Simulation summary

- Na3Mg2TaO6 (C2/m): hybrid DFT (HSE06) computed least direct gap 6.19 eV, computed band gap with spin-orbit coupling 6.02 eV, computed least direct gap with spin-orbit coupling 6.12 eV
- Bi14WO24 (I4/m, No. 87): DFT (r2SCAN) electrons per atom (filled shells, O 2p) 5.0, band centre from the Fermi level (filled shells, O 2p) -2.39 eV
- Cu3ZnSi (R-3m): DFT (r2SCAN) interband ε2 (0.5 eV) 68, interband ε2 (0.75 eV) 49, interband ε2 (1 eV) 47, interband ε2 (1.25 eV) 63, interband ε2 (1.5 eV) 57, interband ε2 (2 eV) 20
- CaLaPd5Sn2 (P4/mmm, No. 123): DFT (r2SCAN) electrons per atom (filled shells, La 5d) 2.1, band centre from the Fermi level (filled shells, La 5d) -3.00 eV, electrons per atom (filled shells, La 4f) 0.2, band centre from the Fermi level (filled shells, La 4f) -2.68 eV, electrons per atom (filled shells, Pd 4d) 9.3, band centre from the Fermi level (filled shells, Pd 4d) -3.07 eV